Crystal & Space group & Case & Functional & Remark & Result \\
\hline
TiSnS₄ & Cm, monoclinic & freestanding sheet, number of layers: 3 & LDA & doubtful & mean density of states in a window of roughly ±0.2 eV centred on EF 0.196 states/eV per atom \\
hexagonal close-packed Rh & - & - & PBEsol & - & mean density of states in a window of roughly ±0.2 eV centred on EF 1.620 states/eV per atom \\
Ru₃RhCo₂Al₆ & P2/m, monoclinic & (100) surface plane, t_film = 6.2 Å & PBEsol & - & mean density of states in a window of roughly ±0.2 eV centred on EF 0.915 states/eV per atom \\
VTaO₄ & I-4m2, tetragonal & (100) surface plane, t_film = 5.8 Å & r2SCAN+rVV10 & - & mean density of states in a window of roughly ±0.2 eV centred on EF 0.227 states/eV per atom; spin polarization near the Fermi level 66.78 %; maximum spin magnetic moment on a single atom 1.674 μ_B \\